DFT results

With HSE06 + spin-orbit coupling, we obtain for n-type conduction in 21H-SiC a highest power factor over relaxation time (with a coefficient of at least 100 microvolt per K, 300 K) of 3.7 ×10¹⁰ W/(m K² s), a highest power factor over relaxation time (with a coefficient of at least 100 microvolt per K, 600 K) of 7.3 ×10¹⁰ W/(m K² s) and a highest power factor over relaxation time (with a coefficient of at least 100 microvolt per K, 900 K) of 26 ×10¹⁰ W/(m K² s).
With r2SCAN + spin-orbit coupling, we obtain for holes in CdS (P63mc) a highest power factor over relaxation time (300 K) of 9.1 ×10¹⁰ W/(m K² s), a highest power factor over relaxation time (600 K) of 27 ×10¹⁰ W/(m K² s) and a highest power factor over relaxation time (900 K) of 48 ×10¹⁰ W/(m K² s).
With HSE06 + spin-orbit coupling, we obtain for n-type conduction in WMo2Te4Se2 (No. 156) a highest power factor over relaxation time (with a coefficient of at least 100 microvolt per K, 300 K) of 5.3 ×10¹⁰ W/(m K² s).
With r2SCAN + spin-orbit coupling, we obtain for n-type conduction in ScB2C2 (No. 55) (remark: The undoped crystal's own electrons and holes change the coefficient by 10 μV/K or more up to 10²¹ per cm³ at 300 K, up to 10²¹ at 600 K and up to 10²¹ at 900 K, and the second set's often at heavier doping and lower temperature too. Those values hang on the overlap, and on giving electrons and holes the same relaxation time. r2SCAN can close a real gap) a highest power factor over relaxation time (300 K) of 0.30 ×10¹⁰ W/(m K² s), a highest power factor over relaxation time (600 K) of 0.96 ×10¹⁰ W/(m K² s) and a highest power factor over relaxation time (900 K) of 1.7 ×10¹⁰ W/(m K² s).